DFT results

rhombohedral ZnHfO₃ (R3c) / SevenNet-l3i5 (machine-learned potential) / K0: 146 GPa
rhombohedral ZnSiO₃ (R3c) / DD-RSH-CAM+SOC / calculated E_gap: 7.70 eV